We ran DFT (PBEsol) on Mo at the Cu(111)/3C-SiC(111) coincidence interface with Si-terminated SiC (solute coverage 1 atom per 0.72 nm², 13:9 coincidence cell, 13.9° rotation, SiC strained -1.4% and -1.4%) (remark: not checked against measurements; an idealized interface, with no sites tried inside the SiC) and found that its E<sub>seg</sub>,min (from a bulk Cu substitutional site, negative if bound) is -1.26 eV.

We ran r2SCAN+rVV10 on a surface Ta atom (bonded to H and 3 N, and to C and Si of the adsorbate; 0.1 Å above the adsorbate-free surface's top heavy atom) beside reacted SiMe2(NMe2)2 (split into C4H12NSi (on Ta) and C2H6N (on Ta)) on bare θ-TaN(0001), ending in Ta (coverage 1.12 per nm²) (remark: the surface is metastable, as it has a lower form; other products may be lower) and found that its length of the Ta–H bond is 2.14 Å, its smallest bonded Ta–N distance is 2.25 Å, its max. Ta-N bond distance is 2.30 Å, its Ta–C bond length to the adsorbate is 2.62 Å and its Ta–Si bond length to the adsorbate is 2.72 Å.

We ran HSE06 hybrid DFT on a complex of a N monovacancy and Y replacing Al in AlN (charge -2, spin 1/2, about Cs symmetry, nucleus: Al with 4 N at 1.86 to 1.90 Å, 5.3 Å from the atom with the most spin, mean of 2 alike) (remark: the isotropic part lacks core polarization) and found that its smallest-magnitude principal component of A(²⁷Al) is 33.9 MHz, its intermediate-magnitude principal value of the ²⁷Al hyperfine tensor is 34.1 MHz and its largest-magnitude principal value of the ²⁷Al hyperfine tensor is 40.4 MHz.

When GaAlAs<sub>2</sub> in the P-4m2 structure with 3.12% substitution of Ga by Si (3.4×10²⁰ cm⁻³) (neutral dopants periodically arranged in the ordered alloy, cell fixed to the undoped r2SCAN one, site point group -42m) is calculated with r2SCAN meta-GGA (remark: not checked against measurements), the average first-shell distance around silicon is 2.408 Å, the Si offset from the regular lattice position is 0.00 Å and the average distance from the original host atom to its nearest neighbors before substitution is 2.460 Å.

When the etch step (*As)2(*AsH)GaCl → the surface without it + GaCl(g) (GaCl leaving; once the site has reacted with 1 HCl) on (110) face of GaAs with no preadsorbed species (in-plane cell area of 1.35 nm²) is calculated with r2SCAN+rVV10 (remark: not checked against measurements; a spin crossing wasn't calculated; it's only for a move to another site; the saddle may be that of another motion), the ΔE<sub>overall</sub> (maximum of later-state minus earlier-state energy, incl. desorption) is 2.89 eV.

When a complex of La replacing Al and Ga replacing Al in α-Al<sub>2</sub>O<sub>3</sub> (charge -1, spin 1/2, about C1 symmetry, nucleus: Ga with 5 O at 1.98 to 2.26 Å, part of the defect and with the most spin) is calculated with r2SCAN on HSE06 geometries (remark: this charge is never the stable one), the e²qQ/h for ⁶⁹Ga is -17.6 MHz and the spin density integrated over the atom's Voronoi cell is 0.444 electrons.

We ran r2SCAN+rVV10 on rev-vdW-DF2 geometries on an ordered monolayer of the phosphonic acid C12H24F3O3P (R-PO(OH)2 → RPO3H* + ½ H2, R = 12,12,12-trifluorododecyl) on bare (111)-oriented silver surface (remark: this kind of calculation missed its lab check) and found that its most favourable monolayer density in terms of energy per molecule (of 3.47, 3.97 and 4.63) is 3.97 molecules/nm².

We ran r2SCAN with semicore states on an In atom (bonded to 6 O at 2.09 to 2.31 Å) in amorphous indium gallium oxide with an atomic In:Ga ratio of 2:1 (quenched structure 5, no defects) (remark: such values missed their lab check, which had only other elements; a learned potential made the glass) and found that its ¹¹⁵In quadrupolar coupling constant C_Q is 172 MHz.

When N replacing O in monoclinic O<sub>2</sub>Zr (charge +2, at a 3-fold site of O, C1 symmetry, local vibrational mode: the only one, mainly a stretch of O-N) is calculated with RPBE at r2SCAN's lattice (remark: its lab check passed, but had no case like this), the harmonic vibrational frequency is 980 1/cm.

We ran r2SCAN meta-GGA on InGaZnO4 (R3m) with Pb on 6.25% of the Ga sites (7.7×10²⁰ cm⁻³) (crystal with Ga and Zn in separate layers, periodic array of neutral dopants, at the undoped r2SCAN lattice, no spin-orbit coupling) (remark: not checked against measurements; its carriers are neither clearly free nor bound) and found that its theoretical average position of the spin-majority impurity-derived gap band with respect to the valence band top is 1.37 eV, its theoretical lowest energy of the dopant-induced majority-spin band in the gap, referenced to the top of the valence band is 1.08 eV, its theoretical in-gap impurity band (IB) upper edge for majority spin (VBM = 0) is 1.44 eV, its electron occupancy of the in-gap impurity band in the majority-spin channel is 96 %, its Pb character of the majority-spin in-gap impurity band is 31 % and its combined contribution of the sites adjacent to the Pb dopant to the spin-majority defect band in the gap is 46 %.

When the formation of IrH(CH<sub>2</sub>CHCH<sub>2</sub>)(CH<sub>3</sub>O)(CO)<sub>2</sub> from Ir(CH<sub>2</sub>CHCH<sub>2</sub>)(CO)<sub>2</sub> and CH<sub>3</sub>OH by gas-phase oxidative addition is calculated with PBE0-D3(BJ)//ωB97X-D3(BJ) (remark: the same calculation in ωB97M-V missed its lab check on activation energies), the activation enthalpy at 298 K relative to the separated reactants on the singlet surface is 130.6 kJ/mol.

When decomposition of adsorbed CCCHCC to adsorbed CCHCC and adsorbed atomic carbon on Al/Ru-terminated RuAl(110) is calculated with RPBE//rev-vdW-DF2, the transition-state energy relative to the adsorbed reactant is 1.64 eV.

We ran ωB97M-V//r2SCAN+rVV10 on TaCl5 adsorbed on amorphous HfO2 with 6.7 F per nm² (coverage 0.84 per nm², intact) (remark: not checked against measurements; one small patch, and a learned potential made the glass; the surface is metastable, as it has a lower form) and found that its adsorption energy (negative if bound) is -2.06 eV.

We ran PBEsol on r2SCAN geometries on solute Mg atoms in CW<sub>2</sub> (space group P-31m, #162) (rich limits from the elemental reference phases or the onset of spontaneous vacancy formation, neglecting secondary compound phases) (remark: not checked against measurements) and found that its activation energy for interstitial diffusion at equilibrium under W-rich conditions, referenced to the most stable site is 6.59 eV and its activation energy for interstitial diffusion at equilibrium under C-rich conditions, referenced to the most stable site is 6.69 eV.

We ran harmonic transition-state theory on optB88-vdW//rev-vdW-DF2 on the reaction CH3C(C)C(C)CH3* → 2 CH3CC* on Ru/Si-terminated CsCl-type RuSi(110) precovered with 14.4 Si per nm² (A = 0.97 nm²) (remark: the same calculation in rev-vdW-DF2 missed its lab check on clean surfaces' barriers; the surface itself rearranges; the layer rearranges into a higher form than its reference, and a lower one may exist; the barrier may be too low, as DFT didn't follow the whole path) and found that its log₁₀ of the forward rate constant k<sub>f</sub> (s⁻¹) at 200 °C is -19.6, its log₁₀ of the forward rate constant k<sub>f</sub> (s⁻¹) at 300 °C is -13.2 and its log₁₀ of the forward rate constant k<sub>f</sub> (s⁻¹) at 400 °C is -8.8.

When an ordered monolayer of the thiol C10H5F17S (R-SH → RS* + ½ H2, R = 1H,1H,2H,2H-perfluorodecyl) on bare (111)-oriented rhodium surface is calculated with r2SCAN+rVV10 on rev-vdW-DF2 geometries (remark: not checked against measurements; a small difference, which magnifies errors), the energy change per molecule added on taking the packing density from 2.30 to 2.68 per nm² (negative if energy is released) is -3.1 eV and the energy change per molecule added on taking the packing density from 2.68 to 3.22 per nm² (negative if energy is released) is -3.1 eV.

When the formation of PH<sub>3</sub> and Al(OH)<sub>3</sub>(H<sub>2</sub>O) from H<sub>2</sub>O and Al(OH)<sub>2</sub>(PH<sub>2</sub>)(H<sub>2</sub>O) in aqueous solution (1 M undissociated species in pure water, implicit solvent only) is calculated with ωB97M-V/C-PCM//B3LYP-D4 (remark: checked against only a few measurements), the G(products) − G(reactants) at 25 °C is -97.5 kJ/mol.

When the reaction SiH3CH3* → CH3* + SiH3* on Si-terminated MnP-type RhSi(011) (axes b < a < c) precovered with 20.2 Rh per nm² (A = 1.58 nm²) is calculated with rev-vdW-DF2 (remark: this method missed its lab check on clean surfaces' barriers; the path may rise further; only an estimate, as no saddle converged; further bonds break past the saddle), the reverse reaction barrier with respect to separately adsorbed products is 1.51 eV and the saddle-point energy with respect to the gaseous reactant is -1.18 eV.

When H at an interstitial site in amorphous In-Ti oxide (In:Ti = 5:1 at. ratio) (155-atom cell, configuration 5) is calculated with DD-PBE0 + transition-state theory with r2SCAN prefactors (remark: a learned potential made the glass; the activation energy is too high, to judge by measurements on In-Ga-Zn oxides), the log10 of the defect diffusion coefficient in cm²/s for charge state +1 at 100 °C is -18.1, the log10 of the defect diffusion coefficient in cm²/s for charge state +1 at 200 °C is -14.5, the log10 of the defect diffusion coefficient in cm²/s for charge state +1 at 300 °C is -12.1 and the log10 of the defect diffusion coefficient in cm²/s for charge state +1 at 400 °C is -10.4.

We ran r2SCAN meta-GGA on an O atom (bonded to 3 Ga; 2.66 Å from the defect) at an O vacancy holding one H (charge +1; as H on metal; the missing O was bonded to 3 Ga; nearest metals Ga at 1.9 Å, Ga at 2.0 Å, Ga at 2.3 Å, Ga at 3.4 Å and Ga at 3.4 Å) in amorphous gallium zinc oxide with an atomic Ga:Zn ratio of 5:1 (remark: such values missed their lab check; a learned potential made the glass) and found that its C_Q(¹⁷O) is 5.50 MHz and its EFG asymmetry parameter η is 0.18.

When the removal of one surface atom as GaBr3(g) on GaN(0001) with 75% of the surface Ga atoms terminated by OH and 25% by H<sub>2</sub>O, after replacement of 5.7 OH/nm² with Br (cell area 1.05 nm²) is calculated with HSE06//r2SCAN+rVV10 (remark: not checked against measurements; a rebuilt layer, which a real surface needn't reach; an upper bound; the polar slab has an unscreened field; the starting surface has a lower form), the removal energy at the easiest site found, with any ligands taken from the surface is 5.12 eV.

When the band of the skeletal bend at O bonded to C and Hf (mixed with the skeletal bend at Hf bonded to five O; rock of CH3 bonded to C; 2 modes per cell) at the reacting site after the step O-H* + Hf(OEt)4 → O-Hf(OEt)3* + EtOH on alpha-cristobalite SiO<sub>2</sub> (101) surface carrying 4.9 × 10¹⁴ single silanols/cm² (simulation cell of 1.6 nm²) is calculated with r2SCAN+rVV10 (remark: not checked against measurements; the product may have lower forms), the infrared intensity per cell for polarization perpendicular to the surface is 21 km/mol.

We ran rev-vdW-DF2 on H elimination from cyclo[CH<sub>2</sub>CH<sub>2</sub>CH<sub>2</sub>CHCH]* to cyclo[CH<sub>2</sub>CH<sub>2</sub>CHCHCH]* + H* on HfSi(210) with Si termination (axes b < c < a) (remark: this method missed its lab check) and found that its transition-state energy relative to the adsorbed reactant is 0.84 eV and its saddle-point energy with respect to the gaseous reactant is -0.11 eV.

When an ordered monolayer of the thiol C18H38S (R-SH → RS* + ½ H2, R = octadecyl) on bare Ni(111) (3.85 molecules per nm², 1 per cell) is calculated with rev-vdW-DF2, the number of tail bonds in the gauche conformation is 0 per cell, the avg. no. of bonds to substrate is 3 per molecule and the average distance from the adsorbate's S to the surface Ni atoms it is bonded to is 2.20 Å.